* wurtzite GaN with Li on 8.33% of the cation sites and Ta on 8.33% of the cation sites, stress-free, one quasi-random Ga40Li4Ta4N48 cell, single domain: r2SCAN (remark: the same calculation in r2SCAN+rVV10 missed its lab check) piezoelectric modulus d<sub>33</sub> 3.7 pm/V, piezoelectric modulus d<sub>31</sub> -1.7 pm/V, piezoelectric modulus d<sub>15</sub> -2.4 pm/V, effective piezoelectric coefficient d33,f of a clamped film along c 2.63 pm/V